Computed values

1. rock-salt cadmium telluride: HSE06 computed band gap 0.00 eV [experiment: CdTe (phase not stated): band gap 1.5 eV (bulk crystal)]
2. T2-MgAl2C2 [P-3m1], +1.6% biaxial strain in the (11-20) plane, other dimensions held: SCAN computed band gap 2.01 eV
3. ScGaN2 [P3m1], at 10 GPa: HSE06 computed band gap 3.73 eV
4. scandium lead sulfide ScPbS₂ [P4/mmm]: PBEsol computed band gap 0.00 eV
5. half-Heusler LiAlSi, (110) plane strained biaxially by -1%: PBEsol computed band gap 0.00 eV
6. rock-salt rubidium chloride: PBE0@PBE computed band gap 7.11 eV [experiment: band gap 8.35 eV (NaCl structure)]
7. scandium aluminum nitride ScAlN₂ [P3m1], constrained to the GaAlN₂ lattice: GLLB-SC computed band gap 5.35 eV
8. clausthalite (lead(II) selenide): GW (G0W0 from LDA) computed band gap 0.31 eV [experiment: band gap 0.28 eV (300 K)]